Relaxed structures from a DFT study of CH3O adsorbed on Mo(110) precovered with 3.6 PF3 per nm²

They can include metastable forms and reference structures, such as a clean host or a free molecule. Learned potentials proposed many of the starting structures, and made any amorphous part.

A slab (CF12H3Mo64OP4), relaxed in rev-vdW-DF2 with the first 32 atoms held:
85
Lattice="10.9074 0 0 -3.6358 10.2836 0 0 0 22.5" pbc="T T F"
Mo 0 0 6
Mo 2.727 0 6
Mo 5.454 0 6
Mo 8.181 0 6
Mo -0.909 2.571 6
Mo 1.818 2.571 6
Mo 4.545 2.571 6
Mo 7.272 2.571 6
Mo -1.818 5.142 6
Mo 0.909 5.142 6
Mo 3.636 5.142 6
Mo 6.363 5.142 6
Mo -2.727 7.713 6
Mo 0 7.713 6
Mo 2.727 7.713 6
Mo 5.454 7.713 6
Mo 0.909 1.285 8.226
Mo 3.636 1.285 8.226
Mo 6.363 1.285 8.226
Mo 9.089 1.285 8.226
Mo 0 3.856 8.226
Mo 2.727 3.856 8.226
Mo 5.454 3.856 8.226
Mo 8.181 3.856 8.226
Mo -0.909 6.427 8.226
Mo 1.818 6.427 8.226
Mo 4.545 6.427 8.226
Mo 7.272 6.427 8.226
Mo -1.818 8.998 8.226
Mo 0.909 8.998 8.226
Mo 3.636 8.998 8.226
Mo 6.363 8.998 8.226
Mo 5.453 0.005 10.421
Mo 1.825 2.556 10.431
Mo 6.361 5.125 10.445
Mo 3.651 5.16 10.432
Mo -0.022 7.697 10.438
Mo 2.735 0.001 10.475
Mo -0.906 2.569 10.484
Mo 4.541 2.567 10.482
Mo 7.279 2.589 10.453
Mo 0.92 5.134 10.477
Mo 9.082 5.136 10.475
Mo -2.729 7.731 10.461
Mo 2.72 7.718 10.476
Mo 5.454 7.696 10.451
Mo -3.63 10.279 10.493
Mo 4.55 10.277 10.501
Mo 0.922 1.227 12.621
Mo 3.595 1.29 12.646
Mo 9.036 1.307 12.633
Mo 2.72 3.819 12.645
Mo -0.011 3.87 12.611
Mo 5.44 3.889 12.606
Mo 8.192 3.854 12.645
Mo -0.889 6.417 12.59
Mo 1.823 6.413 12.596
Mo 4.558 6.421 12.591
Mo 0.915 9.023 12.639
Mo 3.671 8.966 12.628
Mo 6.406 1.339 12.67
Mo 7.281 6.51 12.673
Mo -1.744 8.944 12.663
Mo 6.369 9.009 12.687
O 10.346 0.422 14.061
P 6.738 2.278 14.771
P 7.985 7.148 14.787
P 2.048 3.679 14.873
P 1.563 8.807 14.873
F 7.959 3.398 15.037
F -2.133 8.625 15.019
F 0.445 3.844 15.208
F 3.152 8.866 15.249
C 10.227 0.54 15.511
F 5.646 3.203 15.517
F -1.831 6.358 15.658
F 1.274 7.479 15.707
H 10.042 1.594 15.759
F 2.21 2.357 15.755
H 5.753 10.198 15.844
H 0.259 0.202 15.963
F 2.533 4.694 15.988
F 6.991 7.407 16.012
F 1.105 9.825 16.001
F 7.119 1.444 16.08

A slab (CF12H3Mo64OP4), relaxed in rev-vdW-DF2 with the first 32 atoms held:
85
Lattice="10.9074 0 0 -3.6358 10.2836 0 0 0 22.5" pbc="T T F"
Mo 0 0 6
Mo 2.727 0 6
Mo 5.454 0 6
Mo 8.181 0 6
Mo -0.909 2.571 6
Mo 1.818 2.571 6
Mo 4.545 2.571 6
Mo 7.272 2.571 6
Mo -1.818 5.142 6
Mo 0.909 5.142 6
Mo 3.636 5.142 6
Mo 6.363 5.142 6
Mo -2.727 7.713 6
Mo 0 7.713 6
Mo 2.727 7.713 6
Mo 5.454 7.713 6
Mo 0.909 1.285 8.226
Mo 3.636 1.285 8.226
Mo 6.363 1.285 8.226
Mo 9.089 1.285 8.226
Mo 0 3.856 8.226
Mo 2.727 3.856 8.226
Mo 5.454 3.856 8.226
Mo 8.181 3.856 8.226
Mo -0.909 6.427 8.226
Mo 1.818 6.427 8.226
Mo 4.545 6.427 8.226
Mo 7.272 6.427 8.226
Mo -1.818 8.998 8.226
Mo 0.909 8.998 8.226
Mo 3.636 8.998 8.226
Mo 6.363 8.998 8.226
Mo 0.007 0.016 10.44
Mo 5.436 0.001 10.431
Mo 7.29 2.584 10.445
Mo 3.652 5.154 10.428
Mo -2.722 7.734 10.445
Mo 5.447 7.689 10.447
Mo 2.736 0.007 10.47
Mo 8.183 0.001 10.486
Mo 1.811 2.559 10.458
Mo 4.548 2.572 10.488
Mo 9.992 2.571 10.478
Mo 0.906 5.144 10.491
Mo 6.362 5.126 10.465
Mo 9.066 5.145 10.461
Mo -0.001 7.715 10.484
Mo 2.717 7.714 10.483
Mo 3.649 1.234 12.638
Mo 0.913 1.281 12.622
Mo 9.075 1.286 12.625
Mo 8.184 3.83 12.635
Mo -0.052 3.88 12.602
Mo 5.426 3.858 12.599
Mo 1.884 6.386 12.633
Mo 4.515 6.42 12.606
Mo -1.885 9.036 12.594
Mo 0.861 8.977 12.636
Mo 3.629 8.983 12.61
Mo 6.354 1.247 12.651
Mo 2.705 3.814 12.664
Mo 7.288 6.413 12.681
Mo -0.918 6.48 12.656
Mo 6.353 9.02 12.661
O 0.589 7.305 14.057
P 1.833 3.237 14.722
P 7.533 5.648 14.864
P 5.951 1.005 14.951
P 6.315 9.361 14.986
F 1.351 1.705 15.106
F 8.208 4.156 15.092
F 0.377 3.862 15.202
F 4.442 0.958 15.522
C 0.656 7.301 15.512
F 9.444 0.482 15.575
F 2.792 9.979 15.743
F 6.302 5.364 15.828
H 1.664 7.614 15.814
F -3.249 9.308 15.842
H 0.438 6.288 15.872
H -0.094 8.009 15.891
F 6.488 2.054 16.01
F 8.451 6.359 15.955
F 5.453 8.441 15.951
F 2.53 3.502 16.127

A slab (CF12H3Mo64OP4), relaxed in rev-vdW-DF2 with the first 32 atoms held:
85
Lattice="10.9074 0 0 -3.6358 10.2836 0 0 0 22.5" pbc="T T F"
Mo 0 0 6
Mo 2.727 0 6
Mo 5.454 0 6
Mo 8.181 0 6
Mo -0.909 2.571 6
Mo 1.818 2.571 6
Mo 4.545 2.571 6
Mo 7.272 2.571 6
Mo -1.818 5.142 6
Mo 0.909 5.142 6
Mo 3.636 5.142 6
Mo 6.363 5.142 6
Mo -2.727 7.713 6
Mo 0 7.713 6
Mo 2.727 7.713 6
Mo 5.454 7.713 6
Mo 0.909 1.285 8.226
Mo 3.636 1.285 8.226
Mo 6.363 1.285 8.226
Mo 9.089 1.285 8.226
Mo 0 3.856 8.226
Mo 2.727 3.856 8.226
Mo 5.454 3.856 8.226
Mo 8.181 3.856 8.226
Mo -0.909 6.427 8.226
Mo 1.818 6.427 8.226
Mo 4.545 6.427 8.226
Mo 7.272 6.427 8.226
Mo -1.818 8.998 8.226
Mo 0.909 8.998 8.226
Mo 3.636 8.998 8.226
Mo 6.363 8.998 8.226
Mo 5.453 0.006 10.42
Mo 1.825 2.556 10.431
Mo 6.36 5.125 10.445
Mo 3.651 5.16 10.432
Mo -0.022 7.697 10.438
Mo 2.735 0.001 10.475
Mo -0.906 2.569 10.484
Mo 4.541 2.567 10.483
Mo 7.279 2.588 10.453
Mo 0.92 5.133 10.476
Mo 9.082 5.137 10.475
Mo -2.729 7.731 10.461
Mo 2.72 7.718 10.476
Mo 5.454 7.696 10.451
Mo -3.63 10.279 10.493
Mo 4.55 10.276 10.501
Mo 0.922 1.227 12.621
Mo 3.595 1.29 12.645
Mo 9.036 1.307 12.633
Mo 2.719 3.819 12.645
Mo -0.011 3.87 12.611
Mo 5.439 3.889 12.606
Mo 8.191 3.854 12.644
Mo -0.888 6.417 12.59
Mo 1.824 6.414 12.596
Mo 4.558 6.422 12.592
Mo 0.914 9.023 12.639
Mo 3.671 8.966 12.627
Mo 6.406 1.339 12.67
Mo 7.279 6.51 12.672
Mo -1.744 8.944 12.663
Mo 6.367 9.009 12.688
O 10.345 0.423 14.061
P 6.738 2.279 14.771
P 7.992 7.144 14.784
P 2.042 3.681 14.871
P 1.55 8.812 14.877
F 7.962 3.396 15.037
F -2.133 8.627 15.017
F 0.439 3.849 15.202
F 3.134 8.87 15.265
C 10.225 0.54 15.511
F 5.648 3.208 15.514
F -1.811 6.359 15.643
F 1.252 7.486 15.709
H 10.049 1.595 15.76
F 2.199 2.358 15.754
H 5.744 10.206 15.841
H 0.252 0.192 15.965
F 2.526 4.694 15.988
F 7.008 7.392 16.018
F 1.083 9.833 15.999
F 7.115 1.445 16.081

A slab (CF12H3Mo64OP4), relaxed in rev-vdW-DF2 with the first 32 atoms held:
85
Lattice="10.9074 0 0 -3.6358 10.2836 0 0 0 22.5" pbc="T T F"
Mo 0 0 6
Mo 2.727 0 6
Mo 5.454 0 6
Mo 8.181 0 6
Mo -0.909 2.571 6
Mo 1.818 2.571 6
Mo 4.545 2.571 6
Mo 7.272 2.571 6
Mo -1.818 5.142 6
Mo 0.909 5.142 6
Mo 3.636 5.142 6
Mo 6.363 5.142 6
Mo -2.727 7.713 6
Mo 0 7.713 6
Mo 2.727 7.713 6
Mo 5.454 7.713 6
Mo 0.909 1.285 8.226
Mo 3.636 1.285 8.226
Mo 6.363 1.285 8.226
Mo 9.089 1.285 8.226
Mo 0 3.856 8.226
Mo 2.727 3.856 8.226
Mo 5.454 3.856 8.226
Mo 8.181 3.856 8.226
Mo -0.909 6.427 8.226
Mo 1.818 6.427 8.226
Mo 4.545 6.427 8.226
Mo 7.272 6.427 8.226
Mo -1.818 8.998 8.226
Mo 0.909 8.998 8.226
Mo 3.636 8.998 8.226
Mo 6.363 8.998 8.226
Mo 5.436 0.006 10.426
Mo 1.816 2.551 10.448
Mo 3.652 5.16 10.433
Mo -2.715 7.728 10.434
Mo 2.732 0.007 10.466
Mo 10.892 0.009 10.471
Mo -0.906 2.587 10.466
Mo 4.551 2.571 10.485
Mo 7.296 2.579 10.462
Mo 0.905 5.144 10.49
Mo 6.362 5.125 10.458
Mo 9.068 5.142 10.456
Mo 0.004 7.71 10.485
Mo 2.719 7.713 10.483
Mo 5.458 7.705 10.478
Mo 4.524 10.273 10.456
Mo 3.639 1.236 12.631
Mo 0.934 1.285 12.627
Mo 8.191 3.841 12.649
Mo -0.037 3.881 12.589
Mo 2.721 3.856 12.646
Mo 5.428 3.862 12.6
Mo 1.879 6.392 12.65
Mo 4.521 6.431 12.61
Mo -1.903 9.031 12.568
Mo 0.86 8.978 12.634
Mo 3.619 8.992 12.591
Mo 6.352 8.977 12.63
Mo 6.312 1.242 12.664
Mo 9.079 1.287 12.682
Mo 7.288 6.423 12.656
Mo -0.911 6.454 12.666
O 0.573 7.318 14.061
P 9.925 0.844 14.813
P 7.453 5.784 14.888
P 6.059 0.859 14.969
P 2.477 3.933 14.974
F 0.61 1.118 15.124
F 8.098 4.314 15.216
C 0.61 7.364 15.516
F 6.296 9.664 15.477
F 4.651 0.373 15.573
F 0.994 3.999 15.604
F 3.277 10.017 15.733
F 3.067 5.141 15.83
F 6.193 5.584 15.837
H 1.624 7.648 15.831
F 2.996 2.776 15.932
H 0.349 6.373 15.907
H -0.119 8.112 15.853
F 6.311 2.014 16.024
F 8.344 6.57 15.95
F 9.416 1.61 16.102

A slab (CF12H3Mo64OP4), relaxed in rev-vdW-DF2 with the first 32 atoms held:
85
Lattice="10.9074 0 0 -3.6358 10.2836 0 0 0 22.5" pbc="T T F"
Mo 0 0 6
Mo 2.727 0 6
Mo 5.454 0 6
Mo 8.181 0 6
Mo -0.909 2.571 6
Mo 1.818 2.571 6
Mo 4.545 2.571 6
Mo 7.272 2.571 6
Mo -1.818 5.142 6
Mo 0.909 5.142 6
Mo 3.636 5.142 6
Mo 6.363 5.142 6
Mo -2.727 7.713 6
Mo 0 7.713 6
Mo 2.727 7.713 6
Mo 5.454 7.713 6
Mo 0.909 1.285 8.226
Mo 3.636 1.285 8.226
Mo 6.363 1.285 8.226
Mo 9.089 1.285 8.226
Mo 0 3.856 8.226
Mo 2.727 3.856 8.226
Mo 5.454 3.856 8.226
Mo 8.181 3.856 8.226
Mo -0.909 6.427 8.226
Mo 1.818 6.427 8.226
Mo 4.545 6.427 8.226
Mo 7.272 6.427 8.226
Mo -1.818 8.998 8.226
Mo 0.909 8.998 8.226
Mo 3.636 8.998 8.226
Mo 6.363 8.998 8.226
Mo 0.007 0.016 10.439
Mo 5.436 0.001 10.431
Mo 7.29 2.584 10.444
Mo 3.652 5.153 10.428
Mo -2.723 7.734 10.445
Mo 5.447 7.689 10.447
Mo 2.735 0.007 10.47
Mo 8.182 0.001 10.486
Mo 1.811 2.559 10.458
Mo 4.548 2.573 10.488
Mo 9.992 2.571 10.477
Mo 0.906 5.144 10.491
Mo 6.362 5.126 10.466
Mo 9.066 5.145 10.461
Mo -0.001 7.715 10.484
Mo 2.717 7.713 10.484
Mo 3.649 1.235 12.636
Mo 0.912 1.283 12.624
Mo 9.076 1.285 12.623
Mo 8.186 3.828 12.634
Mo -0.049 3.879 12.599
Mo 5.426 3.857 12.6
Mo 1.884 6.386 12.634
Mo 4.514 6.421 12.607
Mo -1.885 9.036 12.594
Mo 0.858 8.978 12.636
Mo 3.63 8.983 12.611
Mo 6.353 1.247 12.65
Mo 2.703 3.814 12.665
Mo 7.287 6.411 12.683
Mo -0.919 6.479 12.656
Mo 6.352 9.022 12.659
O 0.586 7.306 14.056
P 1.842 3.232 14.727
P 7.519 5.627 14.86
P 5.998 0.964 14.954
P 6.369 9.334 14.99
F 1.355 1.698 15.102
F 8.214 4.142 15.082
F 0.403 3.863 15.231
C 0.641 7.304 15.512
F 9.497 0.438 15.611
F 4.506 0.907 15.56
F 2.858 9.92 15.707
F 6.284 5.313 15.809
H 1.646 7.62 15.822
F -3.171 9.285 15.808
H 0.424 6.289 15.871
H -0.115 8.009 15.885
F 6.565 1.99 16.019
F 8.417 6.338 15.967
F 5.545 8.389 15.964
F 2.564 3.474 16.124
